First-principles data

[PBEsol, of the electrons alone] Cl5Cs3Sr [Cm]: refractive index = 1.649, birefringence magnitude = 0.023
[r²SCAN, of the electrons alone, at long wavelengths] As3Lu2O12Rb3 [C2/c]: refractive index = 1.689, birefringence magnitude = 0.033
[r²SCAN, of the electrons alone, at long wavelengths] BeNNa [Cmce]: refractive index = 2.007, birefringence magnitude = 0.103
[r²SCAN, of the electrons alone, at long wavelengths] K2Li2Te4Zr [C2/m]: refractive index = 2.733, birefringence magnitude = 0.731